With DFT-LDA, we obtain for a neutral S antisite on the Al site (S_Al) in GaAlS3 (R3c) (40-atom cell) a net spin magnetic moment per cell of 1 Bohr magnetons and a maximum spin magnetic moment on a single atom of 0.329 Bohr magnetons.
Calculations on a Ge-for-Al substitution (Ge_Al) (site 1 of 4) in Al4TeSeS2 (P3m1) (1 in 16) with DFT-LDA (remark: doubtful) yield a net spin magnetic moment per cell of 0.000 Bohr magnetons and a maximum spin magnetic moment on a single atom of 0.000 Bohr magnetons.
With DFT (PBEsol), we obtain for a Sb-for-Se substitution (Sb_Se) in Cd2SSe (R3m) (1 in 7) (remark: doubtful: the moment doesn't fit the electron count, so bands are partly filled on this k-mesh) a net spin magnetic moment per cell of 0.784 Bohr magnetons and a maximum spin magnetic moment on a single atom of 0.140 Bohr magnetons.
Calculations on a Hg-for-Al substitution (Hg_Al) in In2AlN3 (P3m1) (1 in 4) with DFT (PBE) (remark: doubtful) yield a net spin magnetic moment per cell of 0.921 Bohr magnetons.
With DFT (PBE), we obtain for a neutral O-site vacancy (V_O) (5-fold site) in BaTiO3 (Cmm2) (under +2.4% of biaxial strain in the (110) plane, 40-atom cell) (remark: doubtful: the moment doesn't fit the electron count, so bands are partly filled on this k-mesh) a net spin magnetic moment per cell of 1.77 Bohr magnetons and a maximum spin magnetic moment on a single atom of 0.253 Bohr magnetons.
With DFT (PBE), we obtain for a neutral native P interstitial (P_i) in InAlAsP (P3m1) (36-atom cell) (remark: doubtful) a net spin magnetic moment per cell of 0.499 Bohr magnetons and a maximum spin magnetic moment on a single atom of 0.095 Bohr magnetons.
With PBE0, we obtain for a Bi-for-Te substitution (Bi_Te) in CdZnTe2 (P-4m2) (25% Bi) (remark: doubtful) a net spin magnetic moment per cell of 0.035 Bohr magnetons and a maximum spin magnetic moment on a single atom of 0.013 Bohr magnetons.
With r2SCAN meta-GGA, we obtain for In substituting for Ge (site 2 of 3) in SnGe3Si2N8 (Pm) (1 in 6) a net spin magnetic moment per cell of 1 Bohr magnetons and a maximum spin magnetic moment on a single atom of 0.237 Bohr magnetons.
With DFT (PBE), we obtain for a neutral Ta interstitial in Y2TaNbO8 (P2) (24-atom cell) a net spin magnetic moment per cell of 1 Bohr magnetons and a maximum spin magnetic moment on a single atom of 0.358 Bohr magnetons.
With DFT (PBEsol), we obtain for a neutral Mg-site vacancy (V_Mg) (site 1 of 3) in Mg6CdZnO8 (P4/mmm) (32-atom cell) (remark: doubtful) a net spin magnetic moment per cell of 0.369 Bohr magnetons and a maximum spin magnetic moment on a single atom of 0.050 Bohr magnetons.
Calculations on a C-for-N substitution (C_N) (site 3 of 8) in YAl3N4 (Cm) (6.25% C) with DFT (PBEsol) yield a net spin magnetic moment per cell of 1 Bohr magnetons and a maximum spin magnetic moment on a single atom of 0.396 Bohr magnetons.
Calculations on Cu substituting for Zn in zinc-blende ZnS (F-43m) (25% Cu) with PBE+D3(BJ) (remark: doubtful) yield a net spin magnetic moment per cell of 0.308 Bohr magnetons and a maximum spin magnetic moment on a single atom of 0.118 Bohr magnetons.
Calculations on Ti substituting for Sc in ScInN2 (R-3m) (1 in 7) with DFT (PBEsol) (remark: doubtful: the moment doesn't fit the electron count, so bands are partly filled on this k-mesh) yield a net spin magnetic moment per cell of 0.555 Bohr magnetons and a maximum spin magnetic moment on a single atom of 0.334 Bohr magnetons.
With DFT (PBE), we obtain for a neutral N-site vacancy (V_N) (site 7 of 8) in ScAlN2 (P3m1) (48-atom cell) a net spin magnetic moment per cell of 1 Bohr magnetons and a maximum spin magnetic moment on a single atom of 0.136 Bohr magnetons.
Calculations on a Bi-for-Hf substitution (Bi_Hf) (site 2 of 2) in Hf2GeSiO8 (I-4) (1 in 4) with LDA+U (remark: doubtful) yield a net spin magnetic moment per cell of 0.002 Bohr magnetons and a maximum spin magnetic moment on a single atom of 0.000 Bohr magnetons.
Calculations on S substituting for F in KBe2BO3F2 (R32) (1 in 8) with DFT (PBEsol) yield a net spin magnetic moment per cell of 1 Bohr magnetons and a maximum spin magnetic moment on a single atom of 0.410 Bohr magnetons.
Calculations on Ge substituting for Sb in Na9Sb2P (C2/m) (1 in 4) with HSE06 hybrid DFT (remark: doubtful) yield a net spin magnetic moment per cell of 1 Bohr magnetons.
Calculations on a Se-for-Br substitution (Se_Br) (site 2 of 2) in CsBrF4 (C2/m) (1 in 4) with rev-vdW-DF2 yield a net spin magnetic moment per cell of 1 Bohr magnetons and a maximum spin magnetic moment on a single atom of 0.459 Bohr magnetons.
Calculations on a Sn-for-As substitution (Sn_As) in anti-Ruddlesden–Popper Ca4As2O (10% Sn) with r2SCAN meta-GGA yield a net spin magnetic moment per cell of 0.999 Bohr magnetons and a maximum spin magnetic moment on a single atom of 0.274 Bohr magnetons.
With rSCAN, we obtain for a neutral Si-site vacancy (V_Si) in Ge3Si3N8 (P-6) (28-atom cell) (remark: doubtful) a net spin magnetic moment per cell of 4 Bohr magnetons.
Calculations on a neutral Ga-site vacancy (V_Ga) (site 3 of 3) in ScGa3Al2N6 (Cm) (36-atom cell) with DFT (PBEsol) (remark: doubtful: the moment doesn't fit the electron count, so bands are partly filled on this k-mesh) yield a net spin magnetic moment per cell of 2.017 Bohr magnetons and a maximum spin magnetic moment on a single atom of 0.432 Bohr magnetons.
Calculations on a neutral N-site vacancy (V_N) (site 2 of 4) in Zn2GeSiN4 (Pc) (32-atom cell) with DFT (PBE) yield a net spin magnetic moment per cell of 1 Bohr magnetons and a maximum spin magnetic moment on a single atom of 0.141 Bohr magnetons.
Calculations on a Bi-for-Te substitution (Bi_Te) (site 2 of 3) in Mg4STe3 (P3m1) (1 in 12) with DFT-LDA (remark: doubtful: the moment doesn't fit the electron count, so bands are partly filled on this k-mesh) yield a net spin magnetic moment per cell of 0.556 Bohr magnetons and a maximum spin magnetic moment on a single atom of 0.233 Bohr magnetons.
With vdW-DF-cx, we obtain for a neutral Sb antisite on the S site (Sb_S) in paraelectric SbSI (24-atom cell) a net spin magnetic moment per cell of 0.998 Bohr magnetons and a maximum spin magnetic moment on a single atom of 0.256 Bohr magnetons.